DFT results

| Formula | System | Theory | Remark | Result |
|---|---|---|---|---|
| gaseous AlH(PH3) | name: hydrido(phosphine)aluminium | ωB97M-V without VV10//ωB97X-D3(BJ) | not checked against measurements | mean static electronic polarizability 12.1 Å³ |
| elemental silicon (Si) | Ta substitutional, total magnetization (μB): 1 for q = 0, 2 for q = -1 | HSE06 | such values missed their lab check | relaxation energy (charge 0, from the geometry of charge -1) 0.03 eV; Huang Rhys factor (charge 0, from the geometry of charge -1) 1.2; effective phonon energy (charge 0, along the 0/-1 configuration coordinate) 26 meV; relaxation energy (charge -1, from the geometry of charge 0) 0.03 eV; Huang Rhys factor (charge -1, from the geometry of charge 0) 1.2; effective phonon energy (charge -1, along the 0/-1 configuration coordinate) 26 meV |
| bond scission in Ta(CH3)2NCl2* to give Ta(CH3)NCl2* and CH3* on the N-terminated ε-TaN(10-11) slab | - | RPBE//rev-vdW-DF2 | this method puts whole depositions too far uphill | reaction energy (each species adsorbed separately) -1.15 eV |
| In-Ga-Zn oxide (amorphous, 3:2:1 metal atomic ratio) | O atom (bonded to 3 Ga; 3.18 Å from the defect) at interstitial H (charge +1; as a hydroxyl; nearest metals Ga at 2.4 Å, Zn at 2.5 Å, Ga at 3.1 Å, In at 3.2 Å and Zn at 3.7 Å) | LAK on r2SCAN geometries | such values missed their lab check; a learned potential made the glass | quadrupole coupling C_Q of ¹⁷O 3.92 MHz |
| breakdown of Ti(NH2)Cl4 already adsorbed on N/Ti-terminated TiN(100) into TiCl4* and NH2* | - | optB88-vdW//rev-vdW-DF2 | the same calculation in rev-vdW-DF2 missed its lab check | activation barrier from the adsorbed reactant 1.09 eV |
| reaction SiH2Cl2* → SiH2Cl* + Cl* on Si-terminated CoSi2(111) precovered with 6.3 CH2CHCH2 per nm² | 1.12 nm² of surface per periodic cell | RPBE//rev-vdW-DF2 | the surface itself rearranges; the layer rearranges into a higher form than its reference, and a lower one may exist; the search may have missed a lower arrangement of the layer; only an estimate, as no saddle converged | reverse activation barrier from the separately adsorbed products 7.36 eV |
| an adlayer of CN on Cu(111) | 0.9 nm² cell | RPBE//rev-vdW-DF2 | the surface itself rearranges; at best metastable in rev-vdW-DF2 | mean formation energy per adsorbate (6.7 per nm², against CH4(g), NH3(g) and H2(g)) 3.41 eV |
| 3R-moly disulfide | P substituting for Mo, μ_i = μ_i(pure element) for every species | rev-vdW-DF2 with HSE06 band edges | not checked against measurements | formation energy with Fermi level in mid gap 4.76 eV; most stable charge with Fermi level in mid gap -1 e |
| bare Mo(110) surface | reaction MoCl5 → MoCl4* + Cl* at a full inhibitor layer of butanoic acid (bound by nPrCOOH → C4H7O* + O* + ½ H2; 3.9 per nm²), 1.54 nm² supercell, gas pressure 10 Pa | transition-state theory on optB88-vdW//r2SCAN+rVV10 | not checked against measurements; from a constrained structure, not a true saddle; other bonds change too; the adsorbed precursor is ionized, so this holds only at about one per cell; the inhibitors move aside, over an unknown barrier; the product can fall back, so it assumes a further step that takes 1 s; the top may be a constrained point on the way into the layer; with estimated vibrations | log10 of the net rate per site in s⁻¹, ignoring competing reactions (250 °C) -2.7; log10 of the net rate per site in s⁻¹, ignoring competing reactions (400 °C) -5.3; log10 of the net rate per site in s⁻¹, ignoring competing reactions (550 °C) -6.9 |
| a-SiO2 with an OH site density of 4.1 sites/nm² | reaction SiMe(NMe2)3 → SiC7H21N3(H)* (in which the surface's O-H bond parts, with what it took from the surface in brackets; SiMe(NMe2)3 = tris(dimethylamino)(methyl)silane), cell footprint 1.45 nm² | HSE06-D3(BJ)//r2SCAN+rVV10 | r2SCAN+rVV10 missed its lab check on barriers; one patch of a glass that a learned potential made; the adsorbed and transition states count from slightly different forms of the surface; the reference surface relaxed to a lower form; the slab has a lower form | activation barrier (from the adsorbed state) 0.26 eV |
| gaseous SiH2(SMe2) | name: (dimethyl sulfide)dihydridosilicon | ωB97M-V//ωB97X-D3(BJ) | - | change in the cation's energy on relaxing from the neutral's geometry -0.61 eV |
| monoclinic P21/c HfO2 co-doped with La (6.25%) and W (3.12%) on the cation sublattice | zero stress, one Hf29La2WO64 special quasirandom structure (SQS) | r2SCAN+rVV10 | - | monoclinic angle 98.9 degrees; volume per cation site 34.92 Å³ |
| SiH3(NMe2) adsorbed on bare rutile TiO2(110) | coverage 0.87 per nm², reacted: its Si on 2 O, rearranged, and in the adsorbate 1 Si-H bond opened and 1 N-H bond formed | HSE06-D3//r2SCAN+rVV10 | not checked against measurements; electrons probably enter the slab's conduction band, so it's sensitive to the cell and method; depends on the slab's thickness; other products may be lower | reactive adsorption energy from the gas (negative if exothermic) -1.75 eV |
| gas-phase reaction Ti(NMe2)3 → Ti(NMe2)2 + NMe2 | - | PBE0-D3(BJ) | not checked against measurements | bond dissociation enthalpy at 298 K 333.1 kJ/mol; reaction entropy at 298 K and 1 bar 191 J/(mol K) |
| Si0.5Ge0.5(100)-(2×1) with its dimer atoms each bearing one H | etch step (*Ge)2(*GeH)SiF + HF(g) → (*Ge)2SiF2 + *GeH2 (HF breaking the Si-Ge dimer bond), initial bond lengths at one Si site: Si–F 1.61 Å, Si–Ge 2.38, 2.39, 2.45 Å, cell area 1.22 nm² | transition-state theory on HSE06-D3(BJ)//r2SCAN+rVV10 | r2SCAN+rVV10 missed its lab check on barriers; one random arrangement of the alloy | log10 of the rate of crossing the barrier in s⁻¹ (from the gas at 1 Torr, per free site, 25 °C) -15.9; log10 of the rate of crossing the barrier in s⁻¹ (from the gas at 1 Torr, per free site, 250 °C) -7.7; log10 of the rate of crossing the barrier in s⁻¹ (from the gas at 1 Torr, per free site, 600 °C) -3.2; log10 of the rate constant of crossing the barrier in s⁻¹ (from the adsorbed state, 25 °C) -10.4; log10 of the rate constant of crossing the barrier in s⁻¹ (from the adsorbed state, 250 °C) -0.7 |
| the gas-phase silylation MoO2I2 + Si2H6 → MoO2(SiH3)I + SiH3I | - | CCSD(T)//ωB97X-D3(BJ) | not checked against measurements; DFT didn't confirm the whole path; part of the path wasn't followed, so the barrier may be higher; its basis overbinds saddles with such heavy atoms, so the barrier is probably too low | transition-state enthalpy at 298 K (relative to the separated reactants, singlet path) 122.9 kJ/mol |
| Ru on free-standing graphene with a 21.8° tilt GB (5-7 defects) | - | rev-vdW-DF2 on r2SCAN+rVV10 geometries | not checked against measurements | barrier to pass through the sheet from where it lands 4.12 eV |
| the gas-phase dissociative ionization e⁻ + Si(vinyl)F3 → Si(vinyl)F2 + F⁺ + 2 e⁻ | - | CCSD(T)//ωB97X-D3(BJ) | not checked against measurements | thermochemical threshold energy at 0 K 24.41 eV |
| In-Ga-Zn oxide (amorphous, 3:1:2 metal atomic ratio) | Ga atom (neighbours O at 1.87, 1.92, 1.93, 1.95 and 2.00 Å; nearest metal In at 2.97 Å), pristine structure from quench run 6 | HSE06 ΔSCF on r2SCAN geometries | not checked against measurements; a learned potential made the glass | core-level Ga 2p binding-energy shift (relative to its element's mean in the defect-free film) -0.09 eV |
| antipolar o-Hf0.5Zr0.5O2 (Pbca) with 6.25% La cation substitution compensated by 1.56% vacancies on the O sublattice | in-plane lattice fixed to the polar phase's (001) plane at -1% biaxial strain, most stable orientation of this phase, one Hf15Zr15La2O63 special quasirandom structure | r2SCAN+rVV10 | - | effective coordination number of O 3.4; mean bond length of O 2.138 Å |
| the gas-phase ligand exchange MoF6 + Si2H6 → MoHF5 + SiH3SiH2F | - | transition-state theory with Eckart tunneling on r2SCAN-D4//ωB97X-D3(BJ) | not checked against measurements | log10 of the rate constant in cm³ molecule⁻¹ s⁻¹ (100 °C, high-pressure limit) -26.6; log10 of the rate constant in cm³ molecule⁻¹ s⁻¹ (200 °C, high-pressure limit) -24.0; log10 of the rate constant in cm³ molecule⁻¹ s⁻¹ (300 °C, high-pressure limit) -22.2; log10 of the rate constant in cm³ molecule⁻¹ s⁻¹ (400 °C, high-pressure limit) -20.9 |
| a-GaZnO (Ga:Zn = 1:1) | interstitial H (charge 0; as H on metal; nearest metals Zn at 1.8 Å, Zn at 1.9 Å, Ga at 2.5 Å, Ga at 3.2 Å and Zn at 3.5 Å) | HSE06 on r2SCAN geometries | not checked against measurements; a learned potential made the glass; the structure isn't a minimum in HSE06; this form is never the stable one in HSE06 | standard deviation of the whole ESR pattern from In, Ga and H hyperfine splittings 16.5 mT; standard deviation of the whole ESR pattern from In, Ga and H hyperfine splittings (without the nucleus that adds most) 1.7 mT; participation ratio of the spin (as a share of a cell of about 160 atoms) 0.034 |
| adsorbate-free InN(10-10) | reaction Ga(CH3)3(g) → Ga(CH3)2* + CH3* (dissociative adsorption; Ga(CH3)2 goes to the N atom and CH3 to the In atom) at two bonded surface atoms (bare In and bare N), cell cross-section 1.61 nm² parallel to the surface | rev-vdW-DF2//r2SCAN+rVV10 | not checked against measurements | adsorption energy before reaction (negative if bound) -1.52 eV; reaction energy (from the separated reactants to the product) -2.26 eV |
| Ga2O3 with an amorphous structure | one He atom, single-cell bottleneck in a ring containing 5 gallium and 5 oxygen atoms, center-to-nearest-atom distance 1.43 Å in the pristine glass, closest approach 2.12 Å between He and O | PBE0-D3(BJ) on r2SCAN+rVV10 geometries | not checked against measurements; a learned potential made the glass; bonds of the glass change | barrier to permeation (highest point of the easiest path through the glass, relative to the free gas) 1.48 eV; barrier to diffusion (highest point of the easiest path through the glass, relative to the lowest site) 1.47 eV |